Computed values

Formula, Space group, Case, Method, Conduction-band effective mass [m0]
monoclinic lutetium oxide, -, -, "r2SCAN, without spin-orbit coupling, over all directions", 0.99
SrLu2Se4, "Pnma, #62", -, "r2SCAN+rVV10, without spin-orbit coupling, over all directions", 0.44
ZnGa4As4S, R3m, carriers: electrons, "HSE06 with spin-orbit coupling where it matters, over all directions", 0.10
AgZn2GaSe4, "I-42m, #121", -, "HSE06 with spin-orbit coupling where it matters, over all directions", 0.13
Mg2NbN3, "C2/c, #15", -, r²SCAN, 0.67
BaAu2SiSe4, "I222, #23", -, "HSE06 with spin-orbit coupling where it matters, over all directions", 0.28
Ba2ZnWO6, Fm-3m, -, "HSE06 with spin-orbit coupling where it matters, over all directions", 1.63
CaGe4O9, P321, -, "r2SCAN, without spin-orbit coupling, over all directions", 0.40